DFT results

formula & space group & functional & hardening of the highest Raman-active phonon for 1% linear compression [1/cm] \\
\hline
Ni2NdSi2 & I4/mmm, no. 139 & PBEsol & 15.5 \\
Ir$_{2}$Pt$_{6}$BeSi$_{3}$ & F-43m, cubic & r²SCAN & 27.8 \\
Co$_{3}$NiSi$_{4}$ & R3, rhombohedral & r²SCAN & 22.3 \\
Co$_{2}$AlGe$_{2}$ & P2/m, monoclinic & r2SCAN+rVV10 & 20.3 \\